* ZnNaP (P63/mmc): r2SCAN net magnetic moment 0.00 μB/atom